- Nb3Se (Pm-3n): r²SCAN density ρ 8.753 g/cm^3, average nearest-neighbor distance ⟨dNN⟩ 2.645 Å, lattice parameter a 5.139 Å, mean distance d_avg of the 12 nearest atoms from the Se site 2.873 Å
- hexagonal CrSi2, [0001] axis strained uniaxially by +0.5%: GW (G₀W₀@PBE) calculated Eg (direct) 0.717 eV; vs experiment: unstrained CrSi2 (P6222): smallest direct gap 0.67 eV (optical absorption)
- NaLi2LuP2 (P-3m1): MACE-MPA-0 (machine-learned potential) lowest q = 0 optical phonon frequency ν_opt (minus sign if imaginary) 118.0 1/cm
- WIr2 (C2/m): PET-OMat-S (machine-learned potential) volume per atom 15 Å³/atom